DFT results

Cd2ZnS2Te (I-4m2) / DFT (LDA) / me*: 0.09 mₑ
Ti2NbAl2 (Amm2) / DFT (PBEsol) / formation energy per atom: -0.24 eV/atom
TaNb6Pd (I4/mmm) / hybrid DFT (HSE06) / bulk modulus B: 191 GPa
Ca2Ta2O7 (C2/m) / DFT (PBEsol) / calculated bandgap energy: 4.57 eV